We ran r2SCAN+D4 on As1 Ba2 Cs2 Sb1 (space group P4mm) and found that its lowest optical-branch frequency at the BZ center (negative for an imaginary mode) is 20.30 1/cm, its average high-frequency dielectric constant is 5.904 and its n_∞ (orientational average) is 2.430.